potassium iron neptunium oxide (K$_2$Fe$_2$NpO$_6$) (Cm); r2SCAN+U; distance to the next valence band of its spin: 0.04 eV
Mg5Au3Sn (P63/mcm); r2SCAN; mean Bader charge (Mg): 1.56 e; mean Bader charge (Au): -2.47 e; mean Bader charge (Sn): -0.40 e
lutetium gallium oxide (Lu$_5$Ga$_3$O) (I4/mcm); r2SCAN; interband ε2 (3 eV): 6.7; interband ε2 (5 eV): 7.2
Ti3MnCo2 (P4/mmm); r2SCAN; field gradient Vzz (Mn): 2.59 ×10²¹ V/m²; field gradient's asymmetry (Mn): 0.00; quadrupole coupling size (Mn): 20.7 MHz; highest NQR line (Mn): 6.21 MHz; field gradient Vzz (Co): -1.53 ×10²¹ V/m²; field gradient's asymmetry (Co): 0.00
gold tin antimonide (Au$_4$Sn$_3$Sb) (I4/mmm); r2SCAN; bulk modulus: 85 GPa
Na$_3$AsSe$_3$ (P2$_1$3); r2SCAN+rVV10; field gradient Vzz (As): -14.6 ×10²¹ V/m²; field gradient's asymmetry (As): 0.00; quadrupole coupling size (As): 110 MHz; highest NQR line (As): 54.8 MHz; field gradient Vzz (Se): 37.4 ×10²¹ V/m²; field gradient's asymmetry (Se): 0.10
K2LiMnBr5 (Cmc21); r2SCAN+U+rVV10; volume: 29 Å³ per atom
GdScH2Cl4 (P-6m2); r2SCAN+rVV10; quadrupole coupling size (Sc): 12.5 MHz; highest NQR line (Sc): 2.69 MHz
radium strontium selenide (Ra$_2$SrSe$_3$) (P$\bar{3}$m1); r2SCAN+rVV10 shifted to the HSE06 gap; onset of direct absorption at 1 per μm: 3.22 eV; theoretical onset above band gap: 0.26 eV; onset of direct absorption at 10 per μm: 3.49 eV; direct absorption at 589 nm: 0.00 per μm; efficiency of an ideal solar cell 0.5 μm thick by direct absorption: 2.4 %
intermetallic MgCu$_9$In$_2$ (R$\bar{3}$m); r2SCAN; field gradient Vzz (Mg): 1.10 ×10²¹ V/m²; field gradient's asymmetry (Mg): 0.00; quadrupole coupling size (Mg): 5.29 MHz; highest NQR line (Mg): 1.59 MHz; field gradient Vzz (In): 2.72 ×10²¹ V/m²; field gradient's asymmetry (In): 0.00
CaPdAl5 (P4/mmm); r2SCAN; volume: 18 Å³ per atom
C6H10Ba2O12S2 (P21/m); r2SCAN+rVV10 shifted to the HSE06 gap; refractive index at long wavelengths: 1.70; electronic permittivity: 2.89; refractive index at 589 nm: 1.73; birefringence at long wavelengths: 0.219; birefringence at 589 nm: 0.258; Abbe number: 29
cesium iron fluoride (Cs$_3$FeF$_6$) (Fm$\bar{3}$m); r2SCAN+U; energy of formation: -2.9 eV per atom
potassium sodium plutonium iodide (KNa$_2$PuI$_6$) (R3); r2SCAN+rVV10; electron density of states mass: 16 m_e; effective density of conduction states at 300 K: 1.7e+21 per cm³; distance to the next conduction band of its spin: 0.01 eV; distance to the conduction bottom of the other spin: 1.72 eV; hole density of states mass: 19 m_e; effective density of valence states at 300 K: 2.1e+21 per cm³
intermetallic Rh$_2$IrZn$_9$ (P$\bar{1}$); r2SCAN; interband ε2 (0.5 eV): 87; interband ε2 (0.75 eV): 47; interband ε2 (1 eV): 33; interband ε2 (1.25 eV): 27; interband ε2 (1.5 eV): 22; interband ε2 (2 eV): 18
intermetallic LaMgSn$_6$ (P4/mmm); r2SCAN; plasma frequency: 5.72 eV; rms Fermi velocity: 8.19 ×10⁵ m/s; resistivity times mean free path: 13.3 ×10⁻¹⁶ Ω m²; lowest plasma frequency: 5.55 eV; highest plasma frequency: 6.06 eV; resistivity times mean free path along best axis: 11.5 ×10⁻¹⁶ Ω m²